AlSi₅B₂₃ (space group Cm)
functional: the RPA on formation and cohesion (on r2SCAN's orbitals)
cohesive energy by the RPA: 5.33 eV per atom
formation energy by the RPA: -0.02 eV per atom

MnFeCo₂ (space group P4/mmm)
functional: the RPA on formation and cohesion (on r2SCAN's orbitals)
cohesive energy by the RPA: 3.84 eV per atom

YCu4In (space group F-43m)
functional: the RPA on formation and cohesion (on r2SCAN's orbitals)
cohesive energy by the RPA: 3.63 eV per atom

TiMo2N4 (space group Pnnm)
functional: the RPA on formation and cohesion (on r2SCAN's orbitals)
cohesive energy by the RPA: 6.04 eV per atom

fluorite-type cobalt disilicide
functional: the RPA on formation and cohesion (on r2SCAN's orbitals)
cohesive energy by the RPA: 4.70 eV per atom
experiment: cohesive energy = 341.1 kcal/mol (latent heat of sublimation)

ScTi₂CN₂ (space group Immm)
functional: the RPA on formation and cohesion (on r2SCAN's orbitals)
cohesive energy by the RPA: 6.50 eV per atom

Ru₇B₃ (space group P6₃mc)
functional: the RPA on formation and cohesion (on r2SCAN's orbitals)
cohesive energy by the RPA: 6.40 eV per atom
formation energy by the RPA: -0.11 eV per atom

PbIn₂S₄ (space group Pnma)
functional: the RPA on formation and cohesion (on r2SCAN's orbitals)
cohesive energy by the RPA: 3.43 eV per atom

spinel CuIn₅S₈
functional: the RPA on formation and cohesion (on r2SCAN's orbitals)
cohesive energy by the RPA: 3.41 eV per atom
formation energy by the RPA: -0.73 eV per atom

Ta₂Ru₃ (space group C2/m)
functional: the RPA on formation and cohesion (on r2SCAN's orbitals)
cohesive energy by the RPA: 7.55 eV per atom
formation energy by the RPA: -0.37 eV per atom

Ti₂W₃Pt (space group P4/mmm)
functional: the RPA on formation and cohesion (on r2SCAN's orbitals)
cohesive energy by the RPA: 7.03 eV per atom

YNi₂ (space group P6₃/mmc)
functional: the RPA on formation and cohesion (on r2SCAN's orbitals)
cohesive energy by the RPA: 4.64 eV per atom
formation energy by the RPA: -0.37 eV per atom

Si2BP (space group I-42d)
functional: the RPA on formation and cohesion (on r2SCAN's orbitals)
cohesive energy by the RPA: 4.68 eV per atom
formation energy by the RPA: -0.22 eV per atom

ZrPt₃ (space group R3̄m)
functional: the RPA on formation and cohesion (on r2SCAN's orbitals)
cohesive energy by the RPA: 6.77 eV per atom

Rh(NO₂)₃ (space group R3̄)
functional: the RPA on formation and cohesion (on r2SCAN's orbitals)
cohesive energy by the RPA: 3.63 eV per atom
formation energy by the RPA: -0.16 eV per atom

Bi₂Te₂O₇ (space group C2/m)
functional: the RPA on formation and cohesion (on r2SCAN's orbitals)
cohesive energy by the RPA: 3.62 eV per atom
formation energy by the RPA: -1.20 eV per atom

TiW2CoB3 (space group Cmcm)
functional: the RPA on formation and cohesion (on r2SCAN's orbitals)
cohesive energy by the RPA: 6.65 eV per atom

BaIn₂ (space group Imma)
functional: the RPA on formation and cohesion (on r2SCAN's orbitals)
cohesive energy by the RPA: 2.81 eV per atom